Computed values

[HSE06 hybrid DFT] monoclinic HfO2 (P2_1/c, #14), Sc–F complex (Sc_Hf–F_i) (remark: Sc_Hf–F_i can rearrange into a lower defect; shallow levels aren't counted): lowest stable charge = -2 e